1. ScTiPt4Al2 (P4/mmm): PBEsol volume 15.4 Å³ per atom
2. ordered CuS0.25Se0.25Te0.5 (P3m1): MACE-MPA-0 (machine-learned potential) formation enthalpy -0.09 eV/atom
3. CoAuCu (P3m1), +3% biaxial strain in the (11-20) plane, other dimensions held: MACE-MPA-0 (machine-learned potential) (remark: without LO-TO splitting) maximum zone-center phonon frequency (no LO-TO splitting) 193 1/cm
4. Hf2PtSSe5 (P3m1), at 4 GPa: r²SCAN+rVV10 volume 21.5 Å³ per atom
5. gold rhodium fluoride (AuRhF4) (Cmmm): PBEsol0 calculated E_gap 2.37 eV
6. Y-Pd-Sn compound YPd2Sn (Fm-3m), at a pressure of 2.5 GPa: PET-OMAD-S (machine-learned potential) (remark: without LO-TO splitting) maximum zone-center phonon frequency (no LO-TO splitting) 181 1/cm
7. RbIn2 (Imma): r2SCAN lowest Γ-point phonon frequency excluding acoustic modes (imaginary reported as negative) 51.12 1/cm
8. Au2NiAg3In2 (C222): PBEsol+DMFT largest persistent d-electron local moment in the paramagnet 0.178 Bohr magnetons, largest instantaneous d-shell magnetic moment 0.976 Bohr magnetons, quasiparticle mass enhancement 1/Z 1.361
9. HfS2Se4Zr2 (P3m1): HSE06 calculated E_gap 0.96 eV
10. Ga3Hg3I3SeTe2 (P31m): PET-MAD-S 1.6+D3(BJ) (machine-learned potential) volume 31.8 Å³ per atom
11. Cr-Cu compound CrCu3 (Pm-3m): PBEsol formation enthalpy 0.26 eV/atom
12. lithium yttrium palladium germanide (LiYPdGe) (F-43m): PBE0 calculated E_gap 1.33 eV
13. Cr-Fe compound Cr2Fe (Cmcm): MACE-MPA-0 (machine-learned potential) lowest Γ-point phonon frequency excluding acoustic modes (imaginary reported as negative) 112.1 1/cm
14. kesterite Ag2S4SiZn, uniaxial [110] strain of +0.8%: r²SCAN+D3(BJ)-ATM volume 20.5 Å³ per atom
15. C4CaHgN4S4 (I-4): optB88-vdW formation enthalpy -0.24 eV/atom
16. Zr3TiS8 (R-3m): r2SCAN theoretical density 3.500 g/cc, average nearest-neighbor distance 2.501 Å, lattice parameter a 7.382 Å, unit-cell parameter c 17.43 Å, average nearest-neighbor distance around Ti (CN = 6) 2.455 Å, average nearest-neighbor distance around Zr (CN = 6) 2.564 Å